- Zr5InPb3 [P63/mcm, No. 193], sodium replacing zirconium (NaZr) (7-fold site), 1 in 20: LDA density of states within about 0.4 eV of the Fermi level 0.740 states/eV per atom
- Ca2PtAu [P4/mmm, No. 123], copper replacing gold (CuAu), 1 in 8: HSE12s density of states within about 0.4 eV of the Fermi level 0.363 states/eV per atom
- Mg3La3AuIn2 [P31m], neutral Mg-on-In antisite, 27-atom cell: optB86b-vdW density of states within about 0.4 eV of the Fermi level 0.891 states/eV per atom
- YCoAl5 [P4/mmm, No. 123]: HSE density of states within about 0.4 eV of the Fermi level 0.239 states/eV per atom
- Pt5PbSi [P4/mmm], As substituting for Si, 1 in 4: HSE density of states within about 0.4 eV of the Fermi level 0.168 states/eV per atom
- Ba4ScBi3O12 [Im-3m, No. 229], neutral oxygen vacancy defect (VO) (next to 2 Bi), 40-atom cell: HSE density of states within about 0.4 eV of the Fermi level 0.048 states/eV per atom
- D022 NbPd3 [I4/mmm], Al substituting for Nb, 1 in 9: GGA-PBEsol density of states within about 0.4 eV of the Fermi level 0.484 states/eV per atom
- Ba2AgIn3Sn4 [P-4m2], neutral Ag-on-In antisite (5-fold site), 30-atom cell: BEEF-vdW density of states within about 0.4 eV of the Fermi level 0.381 states/eV per atom
- Sr2IrPdO6 [P-1, No. 2], neutral interstitial lithium atom (Li_i), 30-atom cell: OFR2 density of states within about 0.4 eV of the Fermi level 0.684 states/eV per atom, spin polarisation near the Fermi level 0.04 %, net spin moment of the cell 1.119 μB, largest spin moment on one atom 0.163 μB
- Ti3ZnCN [P-3m1]: HSE density of states within about 0.4 eV of the Fermi level 0.319 states/eV per atom
- Hf2Zr3Sb3 [P63/mcm, No. 193], titanium replacing hafnium (TiHf), 1 in 8: MS1 density of states within about 0.4 eV of the Fermi level 0.815 states/eV per atom
- Mn2FePtNiPd7 [Cm, No. 8]: HSE density of states within about 0.4 eV of the Fermi level 0.353 states/eV per atom, spin polarisation near the Fermi level -34.33 %, largest spin moment on one atom 4.372 μB
- Ag7Sn [Fm-3m, No. 225], neutral tin vacancy defect (VSn), 32-atom cell: r²SCAN density of states within about 0.4 eV of the Fermi level 0.279 states/eV per atom
- Ag2RhBr6 [P-31m, No. 162]: HSE06+D3(BJ) density of states within about 0.4 eV of the Fermi level 0.714 states/eV per atom
- Nb4W2C5 [C2, No. 5], vanadium replacing tungsten, 16.7% V: r²SCAN density of states within about 0.4 eV of the Fermi level 0.387 states/eV per atom
- ScZrPSe [R3m, No. 160], neutral antisite phosphorus on the selenium sublattice (PSe), 52-atom cell: HSE density of states within about 0.4 eV of the Fermi level 0.252 states/eV per atom